Computed values

formula  symmetry  functional  result
NaLiUF6  P4_2nm  r2SCAN+U  U local moment 1.66 μ_B
Yb2ZnSe4  Fd-3m  r2SCAN+rVV10  DOS at EF with SOC 0.55 per eV per atom
RbCuUSe4  P2_1/m  r2SCAN+rVV10  distance between the nearest copper and selenium atoms 2.35 Å; distance between the nearest uranium and selenium atoms 2.70 Å; distance between the nearest rubidium and selenium atoms 3.30 Å
Ba3CeZrS6  R-3c  r2SCAN+rVV10  magnitude of the Zr quadrupole coupling constant 31.0 MHz; highest zero-field quadrupole resonance frequency of the Zr nuclei 9.29 MHz; principal EFG component Vzz at the S site -1.21 ×10²¹ V/m²; asymmetry parameter η of the S EFG tensor 0.30; magnitude of the S quadrupole coupling constant 2.03 MHz; highest zero-field quadrupole resonance frequency of the S nuclei 1.03 MHz
Ag4BiF7  C2/m  r2SCAN+rVV10  average volume of silver atoms by Bader partitioning 19.0 Å^3; average volume of bismuth atoms by Bader partitioning 16.1 Å^3; average volume of fluorine atoms by Bader partitioning 12.9 Å^3
La3Si2O7Cl3  P21  r2SCAN + spin-orbit coupling  VB spin splitting 20 meV; energy separation of the spin-split conduction bands 6 meV
SrIn3  Cmcm  DFT (r2SCAN)  spectral reflectance R(λ) at 450 nm 69 %; spectral reflectance R(λ) at 550 nm 66 %; spectral reflectance R(λ) at 633 nm 65 %; spectral reflectance R(λ) at 650 nm 65 %
La3B2N5  P2_1/c  DFT (r2SCAN)  formation energy per atom -1.58 eV atom⁻¹
Ag2PdSnF8  P-1  DFT (r2SCAN)  B0 33 GPa
Cu2InTe3  Imm2  r2SCAN+rVV10  ε2^inter(0.5 eV) 13; ε2^inter(0.75 eV) 16; ε2^inter(1 eV) 5.5; ε2^inter(1.25 eV) 2.5; ε2^inter(1.5 eV) 1.4; ε2^inter(2 eV) 3.5
Cs2MgPo2  Ibam  r2SCAN+rVV10  Cs 5p orbital occupancy per atom 6.0; centre of gravity of the occupied Cs 5p states with respect to the top of the valence band -8.66 eV; Po 6p orbital occupancy per atom 5.3; centre of gravity of the occupied Po 6p states with respect to the top of the valence band -1.00 eV
Sr2Rh4Bi3Sb  P-4m2  DFT (r2SCAN)  Sb 5s orbital occupancy per atom 1.6; occupied Sb 5s band center relative to the Fermi level -9.82 eV; Sb 5p orbital occupancy per atom 3.5; occupied Sb 5p band center relative to the Fermi level -3.51 eV